First-principles data

Compound; Symmetry; Case; Method; Remark; Electron affinity χ [eV]; measured
magnesium bromide; -; atomically thin sheet; DFT (PBEsol); -; 3.2; -
HgZnSe2; P3m1; (11-20) surface, 8.3 Å film; DFT (PBE); -; 4.3; -
trigonal AlInAsSb(11-20) surface; P3m1; thickness t = 13.0 Å; HSEsol; -; 3.9; -
CrSBr; Pmmn; sheet, 1 layer; HSE03; -; 5.2; -
orthorhombic Ga2InN3(1 1 0) surface; Cmc21; thickness t = 9.9 Å; HSE06@PBE; -; 4.1; -
Bi2BrICl4; -; atomically thin sheet; DFT (PBEsol); doubtful; 4.3; -
rhombohedral ZrSiC2(11-20) surface; R3m; thickness t = 6.6 Å; optB88-vdW; -; 2.9; -
monoclinic In2Te2S(0 1 0) surface; Cm; thickness t = 8.5 Å; DFT-LDA; -; 4.4; -
tetragonal CdBaSbF(1 0 0) surface; P4/nmm; thickness t = 9.1 Å; DFT (PBEsol); -; 2.4; -
monoclinic Zn2Na2S3(0 1 0) surface; P21/c; thickness t = 10.6 Å; DFT (PBEsol); -; 2.6; -
tetragonal ordered Mg0.75Zn0.25O(1 1 0) surface; P4/mmm; thickness t = 8.5 Å; DFT (PBE); -; 2.5; -
AlGaO3; -; tin substitutional on gallium (Sn_{Ga}) in a sheet, 1/7 substitution; hybrid DFT (HSE06); doubtful; 7.2; -
rhombohedral ordered In0.5Al0.5Sb(11-20) surface; R3m; thickness t = 6.7 Å; DFT-LDA; -; 4.9; -
rhombohedral ScAgS2(11-20) surface; R3m; thickness t = 3.8 Å; DFT (PBE); -; 3.9; -
indium nitride; -; (10-10) thin film, thickness ≈ 12 Å; DFT (PBEsol); -; 5.0; -
monoclinic MoWS2Se2; Pm; atomically thin sheet, 1-layer-thick film; DFT-LDA; doubtful; 4.5; -
3R-molybdenum disulphide; R3m; atomically thin sheet, 1-layer-thick film; r2SCAN+rVV10; -; 4.2; MoS2 (P63/mmc): electron affinity 4 eV
trigonal AlGaInAs3(11-20) surface; P3m1; thickness t = 6.2 Å; DFT (PBEsol); -; 4.7; -
zabuyelite (lithium carbonate); C2/c; (0 0 1) surface, thickness t = 5.8 Å; DFT (PBE); -; 1.0; -
BiSbSeTe2; R3m; sheet, 1 layer; LAK; doubtful; 4.1; -
rhombohedral GaInNAs(11-20) surface; R3m; thickness t = 3.8 Å; DFT (PBE); -; 3.7; -
monoclinic ordered Ga0.4Al0.6As(11-20) surface; Cm; thickness t = 8.0 Å; DFT (PBEsol); -; 4.2; -
layered hexagonal aluminum nitride(10-10) surface; -; thickness t = 8.6 Å; revPBE+D3; -; 2.8; AlN (phase not stated): electron affinity 1.9 eV (clean surface, approximate)
Pb3S2Se; P-3m1; (11-20) surface, 8.4 Å film; hybrid DFT (HSE06); -; 3.2; -